Computed values

compound & case & functional & remark & result \\
\hline
reaction Ru(CH2CHCHCH2)(PhEt)* → Ru(PhEt)* + CH2CHCHCH2* on Ru(0001) & PhEt: ethylbenzene & RPBE//rev-vdW-DF2 & a bond is so stretched that an adsorbate may be little more than its pieces; DFT didn't follow the whole path & intrinsic activation energy of the surface step, from the adsorbed reactant 1.20 eV \\
NH$_3$* decomposition to NH$_2$* and H* on the (211) face of rhodium carrying 1.7 acetylacetonate groups per square nanometer & 1.78 nm² cell, acac: acetylacetonate & rev-vdW-DF2 & this method missed its lab check on clean surfaces' barriers & intrinsic activation energy of the surface step, from the adsorbed reactant 1.11 eV; reverse barrier referenced to the products adsorbed separately 1.24 eV \\
the reaction AlH(CH3)F* → AlH(CH3)* + F* on Al/Ru-terminated RuAl(110) & - & r2SCAN+rVV10//rev-vdW-DF2 & the same calculation in rev-vdW-DF2 missed its lab check; the slab's lower magnetic state isn't used; the top lies below the separated reactants or products & intrinsic activation energy of the surface step, from the adsorbed reactant 0.37 eV; TS energy vs. gas-phase reactant -2.75 eV \\
the reaction CH2CCHCCH* → CH2CCHCC* + H* on Al-terminated NiAl(100) & - & rev-vdW-DF2 & this method missed its lab check & intrinsic activation energy of the surface step, from the adsorbed reactant 1.34 eV; TS energy vs. gas-phase reactant -3.21 eV \\
dissociation of adsorbed CH$_3$CH$_2$I into adsorbed CH$_3$CHI and H on I-precovered Ir(111) (4.8 I atoms per nm²) & 1.03 nm² cell & optB88-vdW//rev-vdW-DF2 & the same calculation in rev-vdW-DF2 missed its lab check on clean surfaces' barriers & intrinsic activation energy of the surface step, from the adsorbed reactant 1.07 eV; TS energy vs. gas-phase reactant 0.38 eV; transition-state destabilisation relative to the clean surface, both energies referenced to the gas (positive = less stable) 0.68 eV \\
decomposition of CH$_3$CH(CH$_3$)OH* to CH$_3$CH(CH$_3$)O* + H* over Mo(110) in the presence of coadsorbed cyclopentadienyl (Cp) at 2.3 nm⁻² & 1.75 nm² cell & RPBE//rev-vdW-DF2 & the reactant is unbound in this method, so this means little & intrinsic activation energy of the surface step, from the adsorbed reactant 0.26 eV \\